Calculated properties

DFT (PBE) run on ScAgC2 (space group P4/nmm, No. 129), at a pressure of 2 GPa finished: theoretical bandgap energy = 0.00 eV